First-principles data

According to r2SCAN meta-GGA, HoRh3B2 [P6/mmm] has a field gradient Vzz (Rh) of 6.79 ×10²¹ V/m², a field gradient's asymmetry (Rh) of 0.76, a field gradient Vzz (B) of -0.43 ×10²¹ V/m², a field gradient's asymmetry (B) of 0.00, a quadrupole coupling size (B) of 0.424 MHz and a highest NQR line (B) of 0.212 MHz.
According to r2SCAN meta-GGA, Y6AuP2Se3 [C2/m, no. 12] has a resistivity times mean free path along worst axis of 47.7 ×10⁻¹⁶ Ω m².
At the r2SCAN meta-GGA level, the 193Ir nuclear gamma resonance (NGR) spectrum of ScIrGaAl4 [P4/mmm, no. 123] shows an isomer shift against Ir metal (Ir) of 0.80 mm/s.
At the HSE06 hybrid DFT level, Eu2Si5N8 [Pmn2_1, no. 31] shows a calculated least direct gap of 2.51 eV.
According to r2SCAN meta-GGA, Er2S3 [P21/m] has a distance to the next valence band of 0.36 eV.
According to r2SCAN+U, CsRb2NpBr6 [P2_1/c, no. 14] has a magnetisation of 0.11 T.
According to r2SCAN+rVV10, C18H28MnN6O2S2 [P-1, no. 2] has an electrons per atom (filled shells, C 2p) of 2.7, a band centre from the valence band top (filled shells, C 2p) of -6.32 eV, an electrons per atom (filled shells, O 2p) of 4.6, a band centre from the valence band top (filled shells, O 2p) of -5.85 eV, an electrons per atom (filled shells, S 3p) of 4.3 and a band centre from the valence band top (filled shells, S 3p) of -3.23 eV.
According to r2SCAN meta-GGA, Co2IrGa3 [P4/mmm] has an interband ε2 (3 eV) of 11 and an interband ε2 (5 eV) of 8.6.
At the r2SCAN+rVV10 level, TlAc4I5 [C2/m, no. 12] shows an energy of formation of -1.32 eV per atom.
At the r2SCAN meta-GGA level, Mg3Zn2Ga9 [Immm, no. 71] shows an interband ε2 (3 eV) of 15 and an interband ε2 (5 eV) of 2.7.
According to HSE06 hybrid DFT, CaBiO(PO4) [P-1] has a calculated least direct gap of 4.95 eV, a calculated band gap with spin-orbit coupling of 4.47 eV and a calculated least direct gap with spin-orbit coupling of 4.54 eV.
According to r2SCAN meta-GGA, Cu2Zn [I4_1/amd, no. 141] has a nearest neighbours (Cu–Zn) of 2.54 Å and a nearest neighbours (Cu–Cu) of 2.56 Å.